Formula & Symmetry & Method & Remark & Highest-frequency Γ mode without LO–TO splitting [cm-1] \\
\hline
Ca$_2$Pt$_2$Hg & No. 71 & PET-OMat-S (machine-learned potential) & without LO-TO splitting & 209 \\